Task: estimate the r2SCAN+rVV10 result for hexagonal Y2TaTe5 (space group P63/mmc) (remark: the magnetic order is undecided).
Answer: magnetic moment 0.1 μB per atom

Task: estimate the r2SCAN meta-GGA result for Ga2AlB3 (space group P21/m).
Answer: magnetic moment 0.0 μB per atom

Q: What does r2SCAN meta-GGA give for orthorhombic BaMn3Se4 (space group Ama2)?
A: The magnetic moment is 0.0 μB per atom.

Task: estimate the r2SCAN+rVV10 result for rhombohedral Be9Al2SiC7 (space group R3m).
Answer: magnetic moment 0.0 μB per atom

Task: estimate the r2SCAN+U result for BaMnO2 (space group P3121).
Answer: magnetic moment 0.0 μB per atom

Task: estimate the r2SCAN+rVV10 result for tetragonal zinc gallium telluride (ZnGa2Te4) (space group I-42m).
Answer: magnetic moment 0.0 μB per atom

Q: What does r2SCAN meta-GGA give for rhombohedral TlPd2O3 (space group R-3m)?
A: The magnetic moment is 0.0 μB per atom.

Task: estimate the r2SCAN meta-GGA result for monoclinic CoRu3As8 (space group P2/m).
Answer: magnetic moment 0.0 μB per atom